{"compound": "LaRh2B2N", "space_group": "I4/mmm, #139", "method": "r2SCAN", "ρ × λ parallel to the c axis [10⁻¹⁶ Ω m²]": 19.29}
{"compound": "Ta5W", "space_group": "P4/mmm, #123", "method": "PBEsol", "ρ × λ parallel to the c axis [10⁻¹⁶ Ω m²]": 8.322}
{"compound": "Ta3W2", "space_group": "I4/mmm, #139", "method": "r2SCAN", "ρ × λ parallel to the c axis [10⁻¹⁶ Ω m²]": 9.005}
{"compound": "Ba4CuZn", "space_group": "P4/mmm", "system": "on the lattice of Ba4AgZn", "method": "PBEsol", "ρ × λ parallel to the c axis [10⁻¹⁶ Ω m²]": 27.50}
{"compound": "LaCaCu2Ga2", "space_group": "P-3m1", "method": "PBEsol", "ρ × λ parallel to the c axis [10⁻¹⁶ Ω m²]": 14.47}
{"compound": "YTiSi", "space_group": "P4/nmm", "method": "PBEsol", "ρ × λ parallel to the c axis [10⁻¹⁶ Ω m²]": 29.80}
{"compound": "TiBC", "space_group": "P63/mmc, #194", "system": "in the unit cell of ScBC", "method": "r2SCAN", "ρ × λ parallel to the c axis [10⁻¹⁶ Ω m²]": 5.933}
{"compound": "GaZn5", "space_group": "P-3m1, #164", "system": "in the unit cell of GaAl5", "method": "PBEsol", "ρ × λ parallel to the c axis [10⁻¹⁶ Ω m²]": 6.596}
{"compound": "LaCd5", "space_group": "P6/mmm, #191", "method": "r2SCAN", "ρ × λ parallel to the c axis [10⁻¹⁶ Ω m²]": 16.32}
{"compound": "SrTiPt2Al", "space_group": "I-4m2, #119", "method": "r2SCAN", "ρ × λ parallel to the c axis [10⁻¹⁶ Ω m²]": 34.46}
{"compound": "Ta3W2Mo", "space_group": "P3m1", "method": "PBEsol", "ρ × λ parallel to the c axis [10⁻¹⁶ Ω m²]": 7.965}
{"compound": "Y3Sb2Se", "space_group": "P-3m1, #164", "method": "r2SCAN", "ρ × λ parallel to the c axis [10⁻¹⁶ Ω m²]": 37.00}